Simulation summary

Q: What does HISS give for a (10-11) slab of Y3Se2 (R-3c) (11.3 Å thin film) (remark: doubtful: it includes the strain energy of another functional's geometry)?
A: The surface formation energy is 0.8 J m-2.

Task: estimate the PET-OMat-S (machine-learned potential) result for CoCu3Al5 (I-4m2).
Answer: average volume per atom 15 Å³/atom

Task: estimate the TM result for the point defect Zr_Ti in TiFe2O5 (C2/c) (1/4 substitution) (remark: doubtful: it includes the strain energy of another functional's geometry).
Answer: energy of substitution -0.7 eV

Task: estimate the PBEsol result for the neutral point defect N_i in CoCr8 (I4/mmm) (in the cobalt-rich limit, using a cell of 27 atoms).
Answer: E_f -1.0 eV

Q: What does PBEsol give for the point defect Co_Te in hexagonal GaTe (1/16 substitution)?
A: The net spin magnetization integrated over the cell is 1 μ_B and the largest on-site spin moment is 1.490 μ_B.

Q: What does LDA give for a two-dimensional (2D) nanosheet of Ga2TeS?
A: The E_vac − E_VBM is 5.6 eV.

Q: What does r²SCAN give for the point defect Zr_Hf in Hf2CN4 (P-3m1) (1/8 substitution)?
A: The lattice constant a is 3.519 Å, the c is 8.041 Å, the avg. dopant–NN distance (4 neighbors) is 2.118 Å and the volume change per atom is 0.274 %.

Task: estimate the r²SCAN+D3(BJ) result for Ge substituting for Si (site 3 of 3) in Ca4Au5Si3 (Cm) (1 in 9).
Answer: energy of substitution -0.1 eV

Task: estimate the r²SCAN+rVV10 result for Sc4NiIn3 (P4/mmm).
Answer: mean density of states in a window of roughly ±0.4 eV centred on EF 0.530 states/eV per atom, spin polarization around the Fermi energy 21.72 % and largest on-site spin moment 0.433 μ_B

Task: estimate the LDA result for GaCuHf2 (Fm-3m).
Answer: mean density of states in a window of roughly ±0.2 eV centred on EF 0.345 states/eV per atom and average Fermi velocity 3.272 10⁵ m/s

Q: What does HISS give for the point defect B_N (site 3 of 3) in Ta5HfN6 (P-3m1) (1/24 substitution)?
A: The mean density of states in a window of roughly ±0.4 eV centred on EF is 0.225 states/eV per atom.

Q: What does SOGGA11 give for Pt9NbSc2 (P4/mmm)?
A: The mean density of states in a window of roughly ±0.4 eV centred on EF is 0.402 states/eV per atom.